Simulation summary

| Compound | Symmetry | Functional | Result |
|---|---|---|---|
| In<sub>8</sub>Se | I4/mmm | r²SCAN | intermediate-to-maximum principal plasma frequency ratio 0.86; total solar absorptance of a smooth, flat surface 19 %; light transmittance τ<sub>v</sub> of a layer of thickness 200 nm under daylight illumination 0.00 %; −ε<sub>1</sub>/ε<sub>2</sub> at 555 nm 1.64; reflectance (555 nm) 82 %; polarised reflectance contrast ΔR at 555 nm 5 points |
| Zr5Al3 | I4/mcm | r²SCAN | intermediate-to-maximum principal plasma frequency ratio 0.54; total solar absorptance of a smooth, flat surface 43 %; light transmittance τ<sub>v</sub> of a layer of thickness 10 nm under daylight illumination 23 %; −ε<sub>1</sub>/ε<sub>2</sub> at 250 nm 0.0177; reflectance (250 nm) 35 %; polarised reflectance contrast ΔR at 250 nm 5 points |
| Sr<sub>2</sub>Ir<sub>3</sub>Ga<sub>9</sub> | C2/c | r²SCAN | intermediate-to-maximum principal plasma frequency ratio 0.93; total solar absorptance of a smooth, flat surface 47 %; light transmittance τ<sub>v</sub> of a layer of thickness 10 nm under daylight illumination 28 %; −ε<sub>1</sub>/ε<sub>2</sub> at 633 nm 0.00; reflectance (633 nm) 44 %; polarised reflectance contrast ΔR at 633 nm 6 points |
| Ti<sub>2</sub>SnC MAX phase | - | r²SCAN | intermediate-to-maximum principal plasma frequency ratio 1; total solar absorptance of a smooth, flat surface 47 %; light transmittance τ<sub>v</sub> of a layer of thickness 200 nm under daylight illumination 0.00 %; −ε<sub>1</sub>/ε<sub>2</sub> at 555 nm 0.00; reflectance (555 nm) 48 %; polarised reflectance contrast ΔR at 555 nm 16 points |
| MgZrBi | P4/nmm | r²SCAN | intermediate-to-maximum principal plasma frequency ratio 1; total solar absorptance of a smooth, flat surface 49 %; light transmittance τ<sub>v</sub> of a layer of thickness 200 nm under daylight illumination 0.00 %; −ε<sub>1</sub>/ε<sub>2</sub> at 555 nm 0.00; reflectance (555 nm) 53 %; polarised reflectance contrast ΔR at 555 nm 11 points |
| Γ-Fe<sub>4</sub>Zn<sub>9</sub> | - | r²SCAN | intermediate-to-maximum principal plasma frequency ratio 1; total solar absorptance of a smooth, flat surface 36 %; light transmittance τ<sub>v</sub> of a layer of thickness 10 nm under daylight illumination 17 %; −ε<sub>1</sub>/ε<sub>2</sub> at 633 nm 0.29; reflectance (633 nm) 66 %; polarised reflectance contrast ΔR at 633 nm 0 points |
| Sc<sub>3</sub>AsTe<sub>2</sub> | C2/m | r²SCAN | intermediate-to-maximum principal plasma frequency ratio 0.97; total solar absorptance of a smooth, flat surface 61 %; light transmittance τ<sub>v</sub> of a layer of thickness 10 nm under daylight illumination 53 %; −ε<sub>1</sub>/ε<sub>2</sub> at 633 nm 0.00; reflectance (633 nm) 27 %; polarised reflectance contrast ΔR at 633 nm 4 points |
| Zr<sub>5</sub>Ge<sub>3</sub> | P6<sub>3</sub>/mcm | r²SCAN | intermediate-to-maximum principal plasma frequency ratio 0.68; total solar absorptance of a smooth, flat surface 48 %; light transmittance τ<sub>v</sub> of a layer of thickness 10 nm under daylight illumination 24 %; −ε<sub>1</sub>/ε<sub>2</sub> at 250 nm 0.00; reflectance (250 nm) 40 %; polarised reflectance contrast ΔR at 250 nm 4 points |
| LaPt<sub>2</sub>B<sub>2</sub>C | I4/mmm | r²SCAN | intermediate-to-maximum principal plasma frequency ratio 0.89; total solar absorptance of a smooth, flat surface 50 %; light transmittance τ<sub>v</sub> of a layer of thickness 10 nm under daylight illumination 33 %; −ε<sub>1</sub>/ε<sub>2</sub> at 633 nm 0.00; reflectance (633 nm) 44 %; polarised reflectance contrast ΔR at 633 nm 3 points |
| La4In2O | I4/mmm | r²SCAN | intermediate-to-maximum principal plasma frequency ratio 0.85; total solar absorptance of a smooth, flat surface 48 %; light transmittance τ<sub>v</sub> of a layer of thickness 10 nm under daylight illumination 34 %; −ε<sub>1</sub>/ε<sub>2</sub> at 633 nm 0.05; reflectance (633 nm) 50 %; polarised reflectance contrast ΔR at 633 nm 3 points |
| YRh<sub>6</sub>P<sub>4</sub> | P-6 | r²SCAN | intermediate-to-maximum principal plasma frequency ratio 0.52; total solar absorptance of a smooth, flat surface 49 %; light transmittance τ<sub>v</sub> of a layer of thickness 10 nm under daylight illumination 20 %; −ε<sub>1</sub>/ε<sub>2</sub> at 633 nm 0.00; reflectance (633 nm) 49 %; polarised reflectance contrast ΔR at 633 nm 4 points |
| MgAg<sub>6</sub>Sn | P4/mmm | r²SCAN | intermediate-to-maximum principal plasma frequency ratio 0.94; total solar absorptance of a smooth, flat surface 22 %; light transmittance τ<sub>v</sub> of a layer of thickness 10 nm under daylight illumination 32 %; −ε<sub>1</sub>/ε<sub>2</sub> at 633 nm 1.53; reflectance (633 nm) 78 %; polarised reflectance contrast ΔR at 633 nm 9 points |
| In5Sn2Bi5 | C2/m | r2SCAN+rVV10 | intermediate-to-maximum principal plasma frequency ratio 0.94; total solar absorptance of a smooth, flat surface 18 %; light transmittance τ<sub>v</sub> of a layer of thickness 200 nm under daylight illumination 0.00 %; −ε<sub>1</sub>/ε<sub>2</sub> at 555 nm 1.16; reflectance (555 nm) 78 %; polarised reflectance contrast ΔR at 555 nm 8 points |
| SrCu<sub>2</sub>Sb<sub>2</sub> | I4/mmm | r²SCAN | intermediate-to-maximum principal plasma frequency ratio 1; total solar absorptance of a smooth, flat surface 52 %; light transmittance τ<sub>v</sub> of a layer of thickness 200 nm under daylight illumination 0.00 %; −ε<sub>1</sub>/ε<sub>2</sub> at 555 nm 0.00; reflectance (555 nm) 48 %; polarised reflectance contrast ΔR at 555 nm 26 points |
| alpha-WB | I41/amd | r²SCAN | intermediate-to-maximum principal plasma frequency ratio 1; total solar absorptance of a smooth, flat surface 34 %; light transmittance τ<sub>v</sub> of a layer of thickness 200 nm under daylight illumination 0.00 %; −ε<sub>1</sub>/ε<sub>2</sub> at 555 nm 0.14; reflectance (555 nm) 62 %; polarised reflectance contrast ΔR at 555 nm 4 points |
| Sr<sub>2</sub>Rh<sub>2</sub>Cu<sub>15</sub> | R-3m | r²SCAN | intermediate-to-maximum principal plasma frequency ratio 0.76; total solar absorptance of a smooth, flat surface 33 %; light transmittance τ<sub>v</sub> of a layer of thickness 200 nm under daylight illumination 0.00 %; −ε<sub>1</sub>/ε<sub>2</sub> at 555 nm 0.51; reflectance (555 nm) 63 %; polarised reflectance contrast ΔR at 555 nm 1 points |